compound  symmetry  system  method  remark  result  experimental value
MgMnSi (1 0 0)  P4/nmm, no. 129  9.5 Å slab  HSE06 hybrid DFT  doubtful  work function 4.0 eV  -
La2ScZrAs4  P2/m, no. 10  neutral La-on-Sc antisite defect (LaSc), 32 atoms per supercell  GGA-PBEsol  -  electronic density of states near the Fermi level (within about 0.4 eV) 0.294 states/eV per atom  -
Nb8Ni (1 1 0)  I4/mmm, no. 139  20.3 Å slab  HSEsol  -  work function 4.8 eV  -
GeS2  P42/nmc  Ta substituting for Ge, 1 in 8  HISS  doubtful  theoretical maximum gap around the Fermi energy 0.876 eV; total spin moment per cell 0.500 Bohr magnetons; max. atomic spin moment ms 0.225 Bohr magnetons  undoped GeS2 (phase not stated): band gap 3.4 eV
MnFeAs (10-10)  P-62m, no. 189  5.4 Å slab  r2SCAN meta-GGA  -  magnetization M 2.1 μ_B/atom  -
GdCuS2  P21/c, no. 14  -  r2SCAN meta-GGA  -  max. atomic spin moment ms 7.001 Bohr magnetons  -
YCuSe2  P3m1, no. 156  -  HSE06 hybrid DFT  -  unit-cell parameter a 4.091 angstrom; cell parameter along the c axis 6.444 angstrom; density 5.519 g/cc; mean nearest-neighbour distance 2.540 angstrom; closest atom–atom distance 2.438 angstrom  YCuSe2 (trigonal, P-3): density 5.57 g/cm³ (X-ray)
Y2Pt2Ga3  P-1, no. 2  -  r2SCAN meta-GGA  -  unit-cell parameter a 4.296 angstrom; unit-cell parameter b 5.492 angstrom; cell parameter along the c axis 6.660 angstrom; density 9.729 g/cc; mean nearest-neighbour distance 2.714 angstrom; mean bond length at the Ga site for 6-fold coordination 2.712 angstrom  -
Hf3Cu  P4/mmm  (110) surface, 4.4 Å film  MS-PBEl  -  electronic density of states near the Fermi level (within about 0.2 eV) 1.025 states/eV per atom  -
RbZnP (11-20)  P63/mmc, no. 194  6.1 Å slab  HSE06 hybrid DFT  -  theoretical Eg (direct) 1.753 eV  -
TiNbCN (1 1 0)  C2/m, no. 12  7.8 Å slab  vdW-DF3-opt1  -  electronic density of states near the Fermi level (within about 0.2 eV) 0.410 states/eV per atom  -
Ti5NbNi6Ag3  Cmmm, no. 65  pair in the middle configuration  PET-OMAD-S (machine-learned potential)  -  energy of the pair relative to the two isolated defects 0.013 eV  -
HfTaSSe3  P3m1, no. 156  neutral Ta-on-Hf antisite defect (TaHf), supercell size: 24 atoms, reference: pure elements  r2SCAN meta-GGA  doubtful: it includes the strain energy of another functional's geometry  ΔEf 1.8 eV  -
MgCdZnS3  P63mc  (10-10) surface, 10.3 Å film  HSE03  -  E_vac − E_CBM 3.9 eV  -
FeGa3  P42/mnm  Li substituting for Fe, 1 in 8  PBEsol+DMFT  -  max. long-lived d moment (PM state) 0.166 Bohr magnetons; maximum instantaneous local moment of a d shell 1.654 Bohr magnetons  -
BaIrAs2  Cmcm  (001) surface, 9.0 Å film  HSE06 hybrid DFT  -  theoretical energy band gap 0.0 eV  -